compound	symmetry	system	method	remark	result
MgHf$_{2}$Pt$_{4}$Zn	R$\bar{3}$m, no. 166	+1.2% [0001] uniaxial strain	r²SCAN	-	V/N 16.7 Å^3/atom
Mg$_{2}$LaAs$_{2}$	P$\bar{3}$m1, no. 164	(0001) plane strained biaxially by +1.5%	PET-MAD-S 1.6 (machine-learned potential)	-	strain energy E$_{s}$ 3.616 meV atom⁻¹; direction-averaged in-plane stress σ$_{ip}$ (positive for tension) 1.558 GPa
Sc$_{3}$CoAg$_{2}$	Cmmm, no. 65	(001)-plane biaxial strain: +2.4%, cell clamped out of plane	HSE	-	density of states N(E) averaged over approximately E$_{F}$ ± 0.4 eV 0.576 states/eV per atom; strain energy E$_{s}$ 13.71 meV atom⁻¹; direction-averaged in-plane stress σ$_{ip}$ (positive for tension) 4.654 GPa
MgPb$_{2}$SeTe$_{2}$	Immm, no. 71	-	GGA-PBEsol	-	CBM effective mass 0.24 m_0
In$_{6}$GaP$_{7}$	R3, no. 146	-	GGA-PBEsol	-	minimum optical phonon frequency ω$_{min}$ at the Γ point (imaginary modes negative) 69.14 cm⁻¹
Pb$_{3}$SnSe$_{3}$Te	Amm2, no. 38	(001) plane strained biaxially by -3%	r²SCAN	-	lattice parameter a 4.272 Å; lattice constant b 12.09 Å; c-axis lattice parameter 9.010 Å; ρ 7.883 g cm⁻³; average distance from each atom to its closest neighbor 2.997 Å; strain along the (001) plane normal 2.274 %
Sb2Te3	R-3m	+1.5% biaxial strain in the (10-10) plane, other dimensions held	LDA	-	density of states N(E) averaged over approximately E$_{F}$ ± 0.2 eV 0.285 states/eV per atom
Ba$_{2}$GaNbO$_{6}$	P4/mmm, no. 123	-0.8% [100] uniaxial strain	r²SCAN	doubtful	hole conductivity effective mass (directional harmonic mean) 1.503 m_0
Sc$_{2}$CoPb	P4/mmm, no. 123	-	GGA-PBEsol	-	K$_{0}$ 76 GPa
Hf$_{4}$InGa	Cmmm, no. 65	-	GGA-PBEsol	-	V/N 20.3 Å^3/atom
Co$_{3}$GaAl$_{2}$	I4/mmm, no. 139	I4/mmm configuration, 67% heteroatomic pairs	SevenNet-0 (machine-learned potential)	-	formation energy -0.53 eV/atom
TaW2Pt	Fm-3m	-	BEEF-vdW	-	formation energy 0.21 eV/atom